formula, case, theory, remark, "Zr 3d5/2 binding energy (referenced to the vacuum level of the adsorbate-free surface, calibrated to one measured line) [eV]"
"ZrO₂(1̄11) (monoclinic, clean surface)", "surface Zr atom (bonded to 6 O, and to O of the adsorbate; 0.8 Å below the adsorbate-free surface's top heavy atom; one of 2 alike) beside intact adsorbed HCOOH, coverage 0.75 per nm²", PBEsol ΔSCF on r²SCAN+rVV10 geometries, "its lab check passed, but had no case like this; its calibration, in a metal, may not carry over; at best metastable, as a reacted form is lower; less sure for a transition metal in a compound", 186.35